Simulation summary

LaReO4(CO3) (Pca21), (010) surface | r2SCAN+rVV10 | E_vac − E_VBM 8.3 eV